Simulation summary

formula  system  method  remark  nuclear quadrupole coupling constant C_Q of ¹⁷O [MHz]
amorphous InGaZnO4 of low density (4.75 g/cm³)  O atom (bonded to 2 Ga and 2 Zn; 3.72 Å from the defect) at interstitial H (charge -1; as a hydroxyl; nearest metals Ga at 2.4 Å, Ga at 2.5 Å, Zn at 2.5 Å, Zn at 3.2 Å and In at 3.4 Å)  HSE06 on r²SCAN geometries  such values missed their lab check; a learned potential made the glass; metals trap two of the electrons, and in HSE06 such forms are almost never as stable as charge +1; includes a lasting rearrangement of the glass; the sign means little, as η is near 1  -2.27
amorphous In-Ga-Zn oxide (In:Ga:Zn = 1:3:6)  O atom (bonded to 2 Ga and 2 Zn; 3.45 Å from the defect) at interstitial H (charge -1; as a hydroxyl; nearest metals Zn at 2.3 Å, Zn at 2.4 Å, Ga at 2.4 Å, Zn at 2.7 Å and Zn at 2.9 Å)  LAK on r²SCAN geometries  such values missed their lab check; a learned potential made the glass; metals trap two of the electrons, and in HSE06 such forms are almost never as stable as charge +1  1.90